## Ta2W2MoN5 (P-6m2)
DFT (r2SCAN) results
lattice parameter a: 2.898 angstrom

## InPdMg3, (001)-oriented slab, about 9 Å thick (on the ordered crystal's own axes), with Sn for the outermost In
DFT (r2SCAN) results
calculated band gap Eg: 0.0 eV

## In2Ag2AuPd2 (110) surface (C2/m), 11.3 Å film
DFT (r2SCAN) results
calculated band gap Eg: 0.0 eV

## Zr4AsN3 (Pm-3m)
DFT (r2SCAN) results
ΔHf: -1.3 eV atom⁻¹

## Rh5Sr2Sb4 (Fmmm), tin-for-antimony substitution (Sn(Sb)), 1 in 12
DFT (LDA) results
remark: doubtful: it includes the strain energy of another functional's geometry
substitutional energy: -0.1 eV

## Rb4CsBr5 (110) surface (I4/mmm), 13.9 Å film
optB88-vdW results
remark: doubtful: it includes the strain energy of another functional's geometry
surface formation energy: 0.2 J m⁻²

## Mn2CoGe (F-43m), Nb substituting for Ge, 1 in 8
DFT-PBEsol results
remark: doubtful
electronic DOS in a window of about ±0.4 eV centered on the Fermi energy: 0.796 states/eV per atom
spin polarisation of the electronic states near the Fermi level: 63.62 %
total spin magnetic moment of the cell: 24.99 μB
maximum local spin moment: 2.880 μB

## SnPd6Ca2 (P-3m1)
DFT (r2SCAN) results
lattice parameter a: 5.724 angstrom
unit cell dimension c: 6.010 angstrom
calculated density: 8.154 g/cm³
mean distance to the closest neighbouring atom: 2.683 angstrom
shortest interatomic distance d_min: 2.592 angstrom

## chalcopyrite SnZnAs2, copper-for-zinc substitution (Cu(Zn)), 1 in 8
DFT-PBEsol results
substitutional energy: 0.7 eV

## V2Ni2BaO8 (R-3), fluorine-for-oxygen substitution (F(O)) (site 2 of 2), 1 in 32
DD-r2SCANH results
calculated widest DOS gap near the Fermi level EF: 2.824 eV
calculated highest occupied to lowest unoccupied eigenvalue gap: 2.824 eV
total spin magnetic moment of the cell: 1 μB
maximum local spin moment: 1.748 μB

## TaOI2 (C2/m), 2D sheet, 1 layer
r2SCAN+D3(BJ) results
electron band mass: 0.70 m_e

## BiSc2S (R-3m)
r2SCAN+rVV10+SOC results
electronic DOS in a window of about ±0.4 eV centered on the Fermi energy: 0.511 states/eV per atom

## Cu2YCaGe2 (11-20) surface (P-3m1), 6.3 Å film
r2SCAN+SOC results
electronic DOS in a window of about ±0.2 eV centered on the Fermi energy: 0.654 states/eV per atom

## Cu3SbSe4 (P-43m), phosphorus-for-selenium substitution (P(Se)), 1 in 16
DFT-PBEsol results
electronic DOS in a window of about ±0.4 eV centered on the Fermi energy: 0.456 states/eV per atom

## Sc3SeS2 (Immm), (001) surface, 22.2 Å film
MS-B86bl results
electronic DOS in a window of about ±0.2 eV centered on the Fermi energy: 0.600 states/eV per atom

## L21 SnNiRh2 (110) surface, 8.6 Å film
hybrid DFT (HSE06) results
calculated band gap Eg: 0.0 eV